DFT results

Q: What does r2SCAN meta-GGA give for HoGeSi in #63?
A: The heat of formation is -0.60 eV per atom.

Q: What does r2SCAN meta-GGA give for Sm3Pd7Ga4 in #12?
A: The heat of formation is -0.88 eV per atom.

Task: estimate the r2SCAN meta-GGA result for HfPt4 in #123.
Answer: heat of formation -0.94 eV per atom

Q: What does r2SCAN meta-GGA give for TiIn in #123?
A: The heat of formation is -0.26 eV per atom.

Q: What does r2SCAN meta-GGA give for Cs2Sn2O3 in I213?
A: The heat of formation is -1.57 eV per atom.

Q: What does r2SCAN meta-GGA give for CoAuTe4 in #10?
A: The heat of formation is -0.12 eV per atom.

Q: What does r2SCAN meta-GGA give for Bi2MgSnO6 in P21/c?
A: The heat of formation is -1.77 eV per atom.

Q: What does r2SCAN meta-GGA give for NaGaTe2 in P1 (no spin)?
A: The heat of formation is -0.66 eV per atom.